First-principles data

We ran ωB97X-D3(BJ) on RhH(CO)3 + HBr → RhH2Br(CO)3 (gas phase, oxidative addition) and found that its 298 K reaction entropy at 1 bar is -149.4 J/(mol K) and its ΣZPE(products) − ΣZPE(reactants) is 12.9 kJ/mol.
We ran ωB97X-D3(BJ) on the protolytic ligand substitution of InF3(g) with CH3C(O)OH(g) that produces In(CH3C(O)O)F2(g) and releases HF(g) and found that its 298 K reaction entropy at 1 bar is -25.6 J/(mol K) and its ΣZPE(products) − ΣZPE(reactants) is -6.7 kJ/mol.
We ran ωB97X-D3(BJ) on the ligand redistribution MoCl4(g) + Al(C2H5)3(g) → Mo(C2H5)Cl3(g) + Al(C2H5)2Cl(g) and found that its 298 K reaction entropy at 1 bar is 18.7 J/(mol K) and its ΣZPE(products) − ΣZPE(reactants) is 1.6 kJ/mol.
We ran ωB97X-D3(BJ) on the reaction of gaseous Al(C2H5)2(CH3) with Al(CH3)3 to give two molecules of Al(C2H5)(CH3)2 and found that its 298 K reaction entropy at 1 bar is 14.2 J/(mol K) and its ΣZPE(products) − ΣZPE(reactants) is 0.2 kJ/mol.
We ran ωB97X-D3(BJ) on the gas-phase protolysis Al(CH3CH(CH3)O)(CH3)2 + CH3SH → Al(CH3CH(CH3)O)(CH3S)(CH3) + CH4 and found that its 298 K reaction entropy at 1 bar is -45.5 J/(mol K) and its ΣZPE(products) − ΣZPE(reactants) is 7.6 kJ/mol.
When the gas-phase protolysis ScCp2Cl + HI → ScCpClI + CpH is calculated with ωB97X-D3(BJ), the 298 K reaction entropy at 1 bar is 39.1 J/(mol K) and the ΣZPE(products) − ΣZPE(reactants) is 9.4 kJ/mol.
When the vapor-phase protonolysis of Nb(N(CH3)2)5 with CH3OH, yielding Nb(N(CH3)2)4(CH3O) + HN(CH3)2 is calculated with ωB97X-D3(BJ), the 298 K reaction entropy at 1 bar is 32.4 J/(mol K) and the ΣZPE(products) − ΣZPE(reactants) is 1.3 kJ/mol.
We ran ωB97X-D3(BJ) on the gas-phase reaction MoO2Br2 + Si(NH2)(OSiH3)3 → MoO(OSi(OSiH3)3)(NH2)Br2 (second reactant: a molecular model of an amino group on oxide; surface modeled: silicon oxynitride) (remark: the new group bends back onto the metal, which a surface may not allow) and found that its 298 K reaction entropy at 1 bar is -222.9 J/(mol K) and its ΣZPE(products) − ΣZPE(reactants) is 7.9 kJ/mol.
When the gas-phase ligand exchange Pt(CH3)2(CO)2 + AlH3 → PtH(CH3)(CO)2 + AlH2(CH3) is calculated with ωB97X-D3(BJ), the 298 K reaction entropy at 1 bar is 30.0 J/(mol K) and the ΣZPE(products) − ΣZPE(reactants) is 1.4 kJ/mol.
When the gas-phase oxidative addition Ir(acac)(cod) + CH4 → IrH(acac)(CH3)(cod) (acac: acetylacetonate, cod: 1,5-cyclooctadiene) is calculated with ωB97X-D3(BJ) (remark: a species has a lower, rearranged form), the 298 K reaction entropy at 1 bar is -140.8 J/(mol K) and the ΣZPE(products) − ΣZPE(reactants) is 6.6 kJ/mol.
We ran ωB97X-D3(BJ) on the ligand redistribution NbH2Cl3(g) + BH3(g) → NbH3Cl2(g) + BH2Cl(g) and found that its 298 K reaction entropy at 1 bar is 6.5 J/(mol K) and its ΣZPE(products) − ΣZPE(reactants) is 1.5 kJ/mol.
We ran ωB97X-D3(BJ) on the gas-phase protolysis MoClF5 + HCl → MoCl2F4 + HF and found that its 298 K reaction entropy at 1 bar is 3.1 J/(mol K) and its ΣZPE(products) − ΣZPE(reactants) is 3.7 kJ/mol.
When the ligand redistribution GaHF2(g) + AlH3(g) → GaH2F(g) + AlH2F(g) is calculated with ωB97X-D3(BJ), the 298 K reaction entropy at 1 bar is 9.2 J/(mol K) and the ΣZPE(products) − ΣZPE(reactants) is 2.8 kJ/mol.
We ran ωB97X-D3(BJ) on the gas-phase protolysis PtCl2(CO)2 + H2O2 → Pt(OOH)Cl(CO)2 + HCl and found that its 298 K reaction entropy at 1 bar is -9.2 J/(mol K) and its ΣZPE(products) − ΣZPE(reactants) is -10.1 kJ/mol.
We ran ωB97X-D3(BJ) on the insertion reaction SiHCl3 + SiHCl → SiH2ClSiCl3 in the gas phase and found that its 298 K reaction entropy at 1 bar is -160.0 J/(mol K) and its ΣZPE(products) − ΣZPE(reactants) is 8.6 kJ/mol.
When the gas-phase protolysis Ru(MeCp)2 + HI → Ru(MeCp)I + MeCpH (MeCpH: 1-methylcyclopentadiene) is calculated with ωB97X-D3(BJ), the 298 K reaction entropy at 1 bar is 75.1 J/(mol K) and the ΣZPE(products) − ΣZPE(reactants) is 8.1 kJ/mol.
When the gas-phase formation of CH3Si(CH3)2PH2 and H2 from SiH(CH3)3 and PH3 by protonolysis is calculated with ωB97X-D3(BJ), the 298 K reaction entropy at 1 bar is -20.2 J/(mol K) and the ΣZPE(products) − ΣZPE(reactants) is -10.9 kJ/mol.
We ran ωB97X-D3(BJ) on the gas-phase formation of SiBr3SCH3 and HBr from SiBr4 and CH3SH by protonolysis and found that its 298 K reaction entropy at 1 bar is -2.6 J/(mol K) and its ΣZPE(products) − ΣZPE(reactants) is -3.8 kJ/mol.
When the silylation channel of the gas-phase WBr5 + SiHCl3 reaction leading to W(SiCl3)Br4 + HBr is calculated with ωB97X-D3(BJ), the 298 K reaction entropy at 1 bar is -20.9 J/(mol K) and the ΣZPE(products) − ΣZPE(reactants) is -6.8 kJ/mol.
We ran ωB97X-D3(BJ) on the insertion reaction MoOCl3 + SiF2 → MoO(SiClF2)Cl2 in the gas phase and found that its 298 K reaction entropy at 1 bar is -177.1 J/(mol K) and its ΣZPE(products) − ΣZPE(reactants) is 8.1 kJ/mol.
We ran ωB97X-D3(BJ) on the homogeneous gas reaction CrO2Cl2 + NH3 → CrO(NH2)(OH)Cl2 (addition route) (remark: spin-contaminated; hybrids probably favor this open-shell state too much) and found that its 298 K reaction entropy at 1 bar is -129.0 J/(mol K) and its ΣZPE(products) − ΣZPE(reactants) is 0.8 kJ/mol.
When the ligand redistribution Mo(CH2CHCH2)4(g) + BH3(g) → MoH(CH2CHCH2)3(g) + BH2CH2CHCH2(g) is calculated with ωB97X-D3(BJ), the 298 K reaction entropy at 1 bar is 82.2 J/(mol K) and the ΣZPE(products) − ΣZPE(reactants) is -5.4 kJ/mol.
When the gas-phase reaction MoOCl4 + Si(OCH3)(OSiH3)3 → Mo(OSi(OSiH3)3)(CH3O)Cl4 (second reactant: a molecular model of a methoxy group; surface modeled: silica) is calculated with ωB97X-D3(BJ), the 298 K reaction entropy at 1 bar is -214.3 J/(mol K) and the ΣZPE(products) − ΣZPE(reactants) is 6.0 kJ/mol.
We ran ωB97X-D3(BJ) on the gas-phase ligand exchange Ir(EtCp)(CO)2 + AlH3 → IrH(CO)2 + AlH2(EtCp) and found that its 298 K reaction entropy at 1 bar is 45.6 J/(mol K) and its ΣZPE(products) − ΣZPE(reactants) is 4.1 kJ/mol.